{"compound": "SrSc2TiO6", "space_group": "R32", "method": "r²SCAN", "remark": "doubtful: it includes the strain energy of another functional's geometry", "formation energy per atom [eV/atom]": -3.36}
{"compound": "Ba2SnTiO6", "space_group": "P4/mmm", "system": "+3% uniaxial strain along [100], other dimensions held", "method": "GGA-PBE", "calculated direct band gap [eV]": 1.655}
{"compound": "Sb4S3Te3", "space_group": "C2/m", "system": "+2% biaxial strain in the (001) plane", "method": "PET-OMat-S+D3(BJ) (machine-learned potential)", "strain energy Es [meV/atom]": 3.845, "half-trace of the in-plane stress tensor (compression negative) [GPa]": 0.994}
{"compound": "MgLaLuO4", "space_group": "I4mm", "method": "GGA-PBEsol", "effective mass of electrons [m₀]": 0.54}
{"compound": "3R β-In2Se3", "method": "r2SCAN+D3(BJ)", "crystal density [g/cc]": 6.089, "mean NN distance [angstrom]": 2.704, "a [angstrom]": 3.960, "cell length c [angstrom]": 28.10, "average first-shell bond length around the Se site [angstrom]": 2.794, "experiment": "a = 4.05 Å (β, rhombohedral layered); In2Se3 (hexagonal): density = 5.8 g/cm³ (298 K)"}
{"compound": "ordered Hf0.25Zr0.5Ti0.25O2", "space_group": "C222", "system": "C222 order with 50% unlike pairs", "method": "r²SCAN", "volume per atom [Å³/atom]": 13.5}
{"compound": "Fe2PtNi2", "space_group": "R-3m", "method": "LDA", "remark": "doubtful: it includes the strain energy of another functional's geometry", "formation energy per atom [eV/atom]": 0.05}
{"compound": "Hf3SiO8", "space_group": "P-43m", "system": "on the lattice of Hf3TiO8", "method": "HSE", "calculated direct band gap [eV]": 5.820}